DFT results

r2SCAN+rVV10 predicts that LiInSe2 (Pna21) has a rms displacement at 298 K (Se, a) of 0.130 Å, a rms displacement at 298 K (Se, b) of 0.127 Å and a rms displacement at 298 K (Se, c) of 0.126 Å.